r2SCAN+rVV10 with HSE06 band edges run on hexagonal close-packed Lu(0001)/rhombohedral KNdTe2(0001) (remark: this method failed a lab check: a barrier's change between two metals on one substrate; 4f levels left out) finished: Schottky barrier to the conduction band = 0.158 eV, Schottky barrier to the valence band = 1.43 eV
r2SCAN+rVV10 with HSE06 band edges run on Cmc21 MoP2(010) on Pnnm PtO2(110) (remark: this method failed a lab check: a barrier's change between two metals on one substrate) finished: Schottky barrier to the conduction band = 0.777 eV, Schottky barrier to the valence band = 1.34 eV
r2SCAN+rVV10 with HSE06 band edges run on Pd(111)/SnO2(101) (rutile structure) interface finished: Schottky barrier to the conduction band = 0.322 eV
r2SCAN+rVV10 with HSE06 band edges run on B1 HoS(100)/tetragonal LaCuOSe(102) (remark: this method failed a lab check: a barrier's change between two metals on one substrate; 4f levels left out) finished: Schottky barrier to the conduction band = 0.600 eV, Schottky barrier to the valence band = 2.02 eV
r2SCAN+rVV10 with HSE06 band edges run on cubic CoSi2(110)/rhombohedral B6P(10-11) (remark: this method failed a lab check: a barrier's change between two metals on one substrate) finished: Schottky barrier to the conduction band = 1.53 eV, Schottky barrier to the valence band = 1.68 eV
r2SCAN+rVV10 with HSE06 band edges run on ZrN(100)/ML HfS2 junction (remark: this method failed a lab check: a barrier's change between two contacts, against spectra) finished: Schottky barrier to the conduction band = 0.216 eV, Schottky barrier to the valence band = 1.84 eV
r2SCAN+rVV10 with HSE06 band edges run on orthorhombic RuB2(100)/cubic ZrO2(111) (remark: this method failed a lab check: a barrier's change between two metals on one substrate) finished: Schottky barrier to the conduction band = 1.33 eV, Schottky barrier to the valence band = 3.67 eV
r2SCAN with HSE06 band edges run on Mn5Si3/SiGe(110) Schottky junction finished: Schottky barrier to the conduction band = 0.771 eV, Schottky barrier to the valence band = 0.263 eV
r2SCAN+rVV10 with HSE06 band edges run on CoAl(110) on YF3(111) (β-YF3 structure) finished: Schottky barrier to the conduction band = 3.77 eV
r2SCAN+rVV10 with HSE06 band edges run on body-centered cubic Li(100)/tetragonal BiOF(001) (remark: this method failed a lab check: a barrier's change between two metals on one substrate) finished: Schottky barrier to the conduction band = 0.509 eV, Schottky barrier to the valence band = 3.69 eV
r2SCAN+rVV10 with HSE06 band edges run on Pt(001)/Sr-terminated SrZrO3(101) (orthorhombic perovskite structure) interface finished: Schottky barrier to the conduction band = 2.33 eV
r2SCAN+rVV10 with HSE06 band edges run on α-Co2Si(100)/orthorhombic GeAsSe(001) (remark: this method failed a lab check: a barrier's change between two metals on one substrate) finished: Schottky barrier to the conduction band = 1.23 eV, Schottky barrier to the valence band = 1.05 eV
r2SCAN+rVV10 with HSE06 band edges run on hexagonal Zn(10-10)/β-TeO3(01-12) (remark: this method failed a lab check: a barrier's change between two metals on one substrate) finished: Schottky barrier to the conduction band = -0.192 eV, Schottky barrier to the valence band = 3.34 eV
r2SCAN+rVV10 with HSE06 band edges run on Pnma NiSi(011) on P21/c Ba3P14(10-1), fit 3 (remark: this method failed a lab check: a barrier's change between two metals on one substrate) finished: Schottky barrier to the conduction band = 0.939 eV, Schottky barrier to the valence band = 1.50 eV
r2SCAN with HSE06 band edges run on Ag on InAs(110) (remark: this method failed a lab check: a barrier's change between two contacts on one III–V crystal; this method failed a lab check: a barrier's change between two nitrides or other such compounds on Si or Ge) finished: Schottky barrier to the conduction band = -0.305 eV, Schottky barrier to the valence band = 0.555 eV
r2SCAN+rVV10 with HSE06 band edges run on inverse perovskite Ti3InN(100)/cubic InSb(100) (remark: this method failed a lab check: a barrier's change between two metals on one substrate) finished: Schottky barrier to the conduction band = -0.0779 eV, Schottky barrier to the valence band = 0.167 eV
r2SCAN+rVV10 with HSE06 band edges run on cubic Ca(110)/rhombohedral CaGa2As2(11-20), fit 3 (remark: this method failed a lab check: a barrier's change between two metals on one substrate) finished: Schottky barrier to the conduction band = 0.693 eV, Schottky barrier to the valence band = -0.290 eV
r2SCAN+rVV10 with HSE06 band edges run on face-centered cubic Al(110)/cubic La2O3(110) (remark: this method failed a lab check: a barrier's change between two metals on one substrate) finished: Schottky barrier to the conduction band = 0.419 eV, Schottky barrier to the valence band = 4.49 eV
r2SCAN+rVV10 with HSE06 band edges run on cubic Laves phase MgCu2(110)/rhombohedral AlF3(10-14), fit 2 (remark: this method failed a lab check: a barrier's change between two metals on one substrate) finished: Schottky barrier to the conduction band = 2.71 eV, Schottky barrier to the valence band = 8.03 eV
r2SCAN+rVV10 with HSE06 band edges run on cubic TiN(100)/chalcopyrite CuInTe2(110), fit 3 (remark: this method failed a lab check: a barrier's change between two metals on one substrate) finished: Schottky barrier to the conduction band = 0.664 eV, Schottky barrier to the valence band = 0.167 eV
r2SCAN with hybrid band edges run on a-Ga0.6Zr0.4O1.03N0.44/GaN interface (remark: a learned potential made the glass; this method failed a lab check: barrier for electrons) finished: conduction band offset (CBO, barrier for electrons) = 0.938 eV
r2SCAN+rVV10 with HSE06 band edges run on orthorhombic ZrTe5(021)/cubic Li2AgSb(110) (remark: this method failed a lab check: a barrier's change between two metals on one substrate) finished: Schottky barrier to the conduction band = 1.01 eV, Schottky barrier to the valence band = -0.350 eV
r2SCAN with hybrid band edges run on a-B0.7Ge0.3O1.65/4H-SiC interface (remark: a learned potential made the glass; this method failed a lab check: barrier for electrons) finished: conduction band offset (CBO, barrier for electrons) = 2.47 eV
r2SCAN+rVV10 with HSE06 band edges run on face-centered cubic Pt(100)/orthorhombic Bi2MoO6(110) (remark: this method failed a lab check: a barrier's change between two metals on one substrate) finished: Schottky barrier to the conduction band = 0.814 eV, Schottky barrier to the valence band = 2.23 eV